DFT results

With DFT (r2SCAN), we obtain for rhombohedral Au$_{4}$Zn$_{3}$ [No. 148] an absorptive part of the interband relative permittivity at 0.5 eV of 111, an absorptive part of the interband relative permittivity at 0.75 eV of 40, an absorptive part of the interband relative permittivity at 1 eV of 16, an absorptive part of the interband relative permittivity at 1.25 eV of 8.8, an absorptive part of the interband relative permittivity at 1.5 eV of 5.5 and an absorptive part of the interband relative permittivity at 2 eV of 6.7.

Calculations on rhombohedral CaLa$_{2}$Pt [No. 160] with DFT (r2SCAN) yield an absorptive part of the interband relative permittivity at 0.5 eV of 93, an absorptive part of the interband relative permittivity at 0.75 eV of 41, an absorptive part of the interband relative permittivity at 1 eV of 35, an absorptive part of the interband relative permittivity at 1.25 eV of 26, an absorptive part of the interband relative permittivity at 1.5 eV of 18 and an absorptive part of the interband relative permittivity at 2 eV of 11.

With DFT (r2SCAN), we obtain for Ce3InC [Pm-3m] an absorptive part of the interband relative permittivity at 3 eV of 11 and an absorptive part of the interband relative permittivity at 5 eV of 9.6.

Calculations on orthorhombic Ti$_{2}$Pd$_{8}$As [No. 71] with DFT (r2SCAN) yield an absorptive part of the interband relative permittivity at 3 eV of 20 and an absorptive part of the interband relative permittivity at 5 eV of 7.3.

With DFT (r2SCAN), we obtain for Pt9InSn2 [P4/mmm] an absorptive part of the interband relative permittivity at 3 eV of 17 and an absorptive part of the interband relative permittivity at 5 eV of 7.2.

Calculations on tetragonal ScNi$_{2}$Ge$_{2}$ [No. 129] with DFT (r2SCAN) yield an absorptive part of the interband relative permittivity at 0.5 eV of 40, an absorptive part of the interband relative permittivity at 0.75 eV of 28, an absorptive part of the interband relative permittivity at 1 eV of 28, an absorptive part of the interband relative permittivity at 1.25 eV of 19, an absorptive part of the interband relative permittivity at 1.5 eV of 17 and an absorptive part of the interband relative permittivity at 2 eV of 15.

Calculations on orthorhombic YIrSb [No. 62] with DFT (r2SCAN) yield an absorptive part of the interband relative permittivity at 3 eV of 13 and an absorptive part of the interband relative permittivity at 5 eV of 8.7.

Calculations on tetragonal LaSc$_{4}$Pd$_{5}$ [No. 123] with DFT (r2SCAN) yield an absorptive part of the interband relative permittivity at 0.5 eV of 52, an absorptive part of the interband relative permittivity at 0.75 eV of 54, an absorptive part of the interband relative permittivity at 1 eV of 27, an absorptive part of the interband relative permittivity at 1.25 eV of 18, an absorptive part of the interband relative permittivity at 1.5 eV of 13 and an absorptive part of the interband relative permittivity at 2 eV of 7.8.

Calculations on orthorhombic CaLaPt [No. 38] with DFT (r2SCAN) yield an absorptive part of the interband relative permittivity at 3 eV of 8.1 and an absorptive part of the interband relative permittivity at 5 eV of 6.6.

Calculations on SnAs3 [Pmm2] with DFT (r2SCAN) yield an absorptive part of the interband relative permittivity at 3 eV of 17 and an absorptive part of the interband relative permittivity at 5 eV of 7.1.

Calculations on Y2SnP [R-3m] with r2SCAN+rVV10 yield an absorptive part of the interband relative permittivity at 3 eV of 10 and an absorptive part of the interband relative permittivity at 5 eV of 8.3.

With DFT (r2SCAN), we obtain for orthorhombic Pt$_{2}$In$_{2}$Ga [No. 71] an absorptive part of the interband relative permittivity at 0.5 eV of 40, an absorptive part of the interband relative permittivity at 0.75 eV of 20, an absorptive part of the interband relative permittivity at 1 eV of 12, an absorptive part of the interband relative permittivity at 1.25 eV of 13, an absorptive part of the interband relative permittivity at 1.5 eV of 14 and an absorptive part of the interband relative permittivity at 2 eV of 13.